Within r²SCAN+rVV10, the reaction Si-O + HBr → Si-Br + H-O of one molecule with one Si-O bond in fluorinated silica glass (SiOF) at 7 at.% F (simulated as Si₃₆F₈O₆₈) (one bond chosen as representative, 1.62 Å long, coordination 4 O at the attacked Si and 2 Si at the leaving O, angle at that O 150°) (remark: the glass is a bond-switching model; rough, as the saddle's unstable mode wasn't resolved) is found to have a zero-point correction to E_TS, with the free gas and the empty glass as reference of 0.12 eV. Within r²SCAN+rVV10, the reaction SiH2(g) → SiH2* (addition to dangling bonds; the Si atom bridges the two sites) at two neighbouring top atoms (bare C and bare C) on otherwise H-terminated diamond (111) surface (A = 0.88 nm² per surface cell) (remark: a structure isn't fully relaxed; its electronic state is in doubt) is found to have a difference in zero-point energy between the transition state and the separated reactants of 0.13 eV and a zero-point correction to ΔE_rxn, from the separated reactants to the product of 0.20 eV. Within r²SCAN+rVV10, the reaction Si-Si + HCl → Si-Cl + H-Si of one molecule with one Si-Si bond in hydrogenated silicon-rich silicon nitride (SRN, a-SiN:H, H atomic fraction 13%) represented by Si₅₂N₅₆H₁₆ (at a 2.28 Å bond chosen as representative, where the Si under attack is bound to 2 N and 2 Si and the departing Si to 2 N and 2 Si, the latter's back bonds at 86°, 102° and 119° to the bond) (remark: the glass is a bond-switching model; other bonds change too; the highest of 2 saddles; the attacked bond doesn't fully break) is found to have a zero-point correction to E_TS, with the free gas and the empty glass as reference of -0.01 eV. The reaction La-O + H2S → La-SH + H-O of one molecule with one La-O bond in a-La₂Si₂O₇ (attack at La 9-fold coordinated by O, leaving O 3-fold coordinated by La at 95° and 138° to the reacting bond, one 2.64 Å bond chosen for low TS and product energies) was studied in r²SCAN+rVV10 (remark: a learned potential made the glass; other bonds change too; the attacked bond doesn't fully break), where its zero-point correction to E_TS, with the free gas and the empty glass as reference equals 0.08 eV and its ZPE correction to the reaction energy (from the gas-phase molecule and pristine glass) equals 0.15 eV. The reaction Ge-Se + HCl → Ge-Cl + H-Se of one molecule with one Ge-Se bond in a-GeSe₂ (one bond chosen as representative, 2.38 Å long, coordination 4 Se at the attacked Ge and 2 Ge at the leaving Se, angle at that Se 80°) was studied in r²SCAN+rVV10 (remark: a learned potential made the glass; the highest of 2 saddles), where its zero-point correction to E_TS, with the free gas and the empty glass as reference equals 0.00 eV. The reaction Si-Si + HCl → Si-Cl + H-Si of one molecule with one Si-Si bond in amorphous Si₄₀O₇₀ (SiOₓ, x = 1.75) (bond length 2.3 Å (site chosen for a low product energy), attacked Si bonded to 3 O and 1 Si, leaving Si bonded to 3 O and 1 Si, angles to the bond 110°, 110° and 111°) was studied in r²SCAN+rVV10 (remark: the glass is a bond-switching model; other bonds change too; the highest of 2 saddles), where its zero-point correction to E_TS, with the free gas and the empty glass as reference equals 0.05 eV. Within r²SCAN+rVV10, the reaction Si2H6(g) → SiH3* + SiH3* (dissociative adsorption; SiH3 goes to the In adatom and SiH3 to the In rest atom) at an adatom and the nearest rest atom (bare In and bare In) on InN(0001)-(2×2)-In_ad, clean surface (A = 1.30 nm² per surface cell) (remark: its electronic state is in doubt) is found to have a difference in zero-point energy between the transition state and the separated reactants of -0.10 eV and a zero-point correction to ΔE_rxn, from the separated reactants to the product of -0.02 eV. Within r²SCAN+rVV10, the reaction Si-O + NH3 → Si-NH2 + H-O of one molecule with one Si-O bond in low-density a-SiO₂ (one bond chosen as representative, 1.61 Å long, coordination 4 O at the attacked Si and 2 Si at the leaving O, angle at that O 146°) (remark: the glass is a bond-switching model; rough, as the saddle's unstable mode wasn't resolved) is found to have a zero-point correction to E_TS, with the free gas and the empty glass as reference of 0.04 eV.